First-principles data

| compound | case | functional | remark | result |
|---|---|---|---|---|
| HfF4 adsorbed on bare Cu2O(111) | coverage 0.81 per nm², intact | r2SCAN+rVV10 | distant slab atoms move, so it may depend on the cell's size; the surface is metastable, as it has a lower form | deformation energy of the surface 1.08 eV; deformation energy of the adsorbate 1.40 eV; interaction energy of the deformed adsorbate and surface -4.79 eV; nonlocal dispersion term of the adsorption energy -0.35 eV; zero-point energy change on adsorption 0.03 eV; highest harmonic wavenumber of the adsorbate 668 cm-1 |
| Si(NCO)4 adsorbed on hydroxylated α-Al2O3(0001), with 15.3 bridging OH per nm² | coverage 0.73 per nm², intact | r2SCAN+rVV10 | - | deformation energy of the surface 0.04 eV; deformation energy of the adsorbate 0.04 eV; interaction energy of the deformed adsorbate and surface -1.06 eV; nonlocal dispersion term of the adsorption energy -0.48 eV |
| SiH2Cl2 adsorbed on bare TiN(100) | coverage 0.86 per nm², intact | r2SCAN+rVV10 | at best metastable, as a reacted form is lower in r2SCAN+rVV10 | deformation energy of the surface 0.47 eV; deformation energy of the adsorbate 2.79 eV; interaction energy of the deformed adsorbate and surface -5.06 eV; nonlocal dispersion term of the adsorption energy -0.45 eV; zero-point energy change on adsorption 0.03 eV; highest harmonic wavenumber of the adsorbate 1880 cm-1 |
| CoCp(CO)2 adsorbed on chlorinated monoclinic HfO2(-111), with 2.3 terminal Cl and 6.9 bridging Cl per nm² | coverage 0.76 per nm², intact | r2SCAN+rVV10 | - | deformation energy of the surface 0.01 eV; deformation energy of the adsorbate 0.01 eV; interaction energy of the deformed adsorbate and surface -0.59 eV; nonlocal dispersion term of the adsorption energy -0.39 eV |
| Cl₂ adsorbed on Ru(0001) bearing a monolayer H overlayer in fcc hollows | coverage 0.99 per nm², intact | r2SCAN+rVV10 | at best metastable, as a reacted form is lower in r2SCAN+rVV10 | deformation energy of the surface 0.00 eV; deformation energy of the adsorbate 0.03 eV; interaction energy of the deformed adsorbate and surface -0.34 eV; nonlocal dispersion term of the adsorption energy -0.17 eV; zero-point energy change on adsorption 0.00 eV; highest harmonic wavenumber of the adsorbate 412 cm-1 |
| MgCp2 adsorbed on bare anatase TiO2(101) | coverage 0.86 per nm², intact | r2SCAN+rVV10 | partly dissociated, with a bond stretched by over 18% | deformation energy of the surface 0.62 eV; deformation energy of the adsorbate 1.60 eV; interaction energy of the deformed adsorbate and surface -3.47 eV; nonlocal dispersion term of the adsorption energy -0.61 eV |
| bis(1-dimethylamino-2-propoxo)copper adsorbed on α-cristobalite SiO2(101) with 4.9 single silanols per nm² | coverage 0.61 per nm², intact | r2SCAN+rVV10 | - | deformation energy of the surface 0.67 eV; deformation energy of the adsorbate 0.28 eV; interaction energy of the deformed adsorbate and surface -2.87 eV; nonlocal dispersion term of the adsorption energy -0.64 eV |
| AlCl₃/(2×2)-O/Pt(111) with a quarter monolayer of fcc-site O | coverage 0.94 per nm², intact | r2SCAN+rVV10 | - | deformation energy of the surface 0.27 eV; deformation energy of the adsorbate 0.73 eV; interaction energy of the deformed adsorbate and surface -3.09 eV; nonlocal dispersion term of the adsorption energy -0.51 eV; zero-point energy change on adsorption 0.03 eV; highest harmonic wavenumber of the adsorbate 658 cm-1 |
| TiI₄ on a Si(100)-(2×1) slab whose dimers each hold one OH and one H, with all OH on the same side of the row | coverage 0.85 per nm², intact | r2SCAN+rVV10 | - | deformation energy of the surface 0.26 eV; deformation energy of the adsorbate 0.58 eV; interaction energy of the deformed adsorbate and surface -1.62 eV; nonlocal dispersion term of the adsorption energy -0.54 eV; zero-point energy change on adsorption 0.01 eV; highest harmonic wavenumber of the adsorbate 309 cm-1 |
| NMe3 adsorbed on 4H-SiC(0001), with one OH on each top Si atom | coverage 1.02 per nm², intact | r2SCAN+rVV10 | an idealized termination | deformation energy of the surface 0.26 eV; deformation energy of the adsorbate 0.01 eV; interaction energy of the deformed adsorbate and surface -0.87 eV; nonlocal dispersion term of the adsorption energy -0.29 eV |
| atomic F adsorbed on GaAs(100)-(2×2), ending in As dimers with one H each | coverage 0.78 per nm² | r2SCAN+rVV10 | a self-trapped state could be lower; the gap nearly closes, so it's sensitive to the cell and method | deformation energy of the surface 0.74 eV; interaction energy of the deformed adsorbate and surface -3.86 eV; nonlocal dispersion term of the adsorption energy -0.06 eV; zero-point energy change on adsorption 0.04 eV; highest harmonic wavenumber of the adsorbate 501 cm-1 |
| pyridine adsorbed on bare β-Si3N4(0001) | coverage 0.67 per nm², intact | r2SCAN+rVV10 | the surface is metastable, as it has a lower form | deformation energy of the surface 2.21 eV; deformation energy of the adsorbate 8.06 eV; interaction energy of the deformed adsorbate and surface -15.17 eV; nonlocal dispersion term of the adsorption energy -0.55 eV |